According to PBE, a sheet of Hf₂S₂TeSe (remark: doubtful) has an electron work function of 4.98 eV.

At the PBE+D4 level, the (110) facet of tetragonal copper aluminum telluride in I4̄2d, no. 122 (film thickness 8.5 Å) shows an IP of 4.98 eV.

According to MACE-MPA-0 (machine-learned potential), orthorhombic SrCuO₂ has a formation energy from the elements of -1.86 eV atom⁻¹.

According to PBEsol, cubic manganese disulfide in Pa3̄, no. 205 has a magnetic moment per atom of 0.33 μ_B/atom.

At the PET-OMat-S (machine-learned potential) level, the (100) surface of PdNiGe in P4/nmm (9.0 Å film) shows a surface energy of 1.44 J/m^2.

According to PET-OMAD-S (machine-learned potential), rhombohedral SnGeSeTe in R3m, no. 160 has a Hill shear modulus of 24.05 GPa, an E_Hill of 60.06 GPa, a C11 of 80.19 GPa, a C12 of 23.23 GPa, a C13 of 26.85 GPa and a C33 of 50.84 GPa.

According to PBEsol, the (010) facet of orthorhombic TaWMo₂Si₈ in Cmm2, no. 35 (film thickness 3.9 Å) has an electron work function of 4.47 eV.

At the PBEsol level, the (112̄0) facet of rhombohedral Al₂AsBi in R3m, no. 160 (film thickness 4.2 Å) shows a surface energy of 0.45 J/m^2.

According to PBE0@PBE, the (112̄0) facet of trigonal CdZnS₂ in P3m1, no. 156 (film thickness 7.9 Å) has a calculated bandgap energy of 3.95 eV.

At the GFN1-xTB (tight binding) level, a neutral Mo vacancy in MoSi4C5 in P3m1 (40-atom cell) shows an electronic density of states near the Fermi level (within about 0.4 eV) of 0.252 states/eV per atom.

At the HSE06 level, trigonal Ga₂AlAs₃ in P3m1, no. 156 shows a calculated direct band gap of 1.615 eV.

According to PBE+D3(BJ), monoclinic GeSiP₂ in Cm, no. 8 has a volume of 19.5 Å³/atom.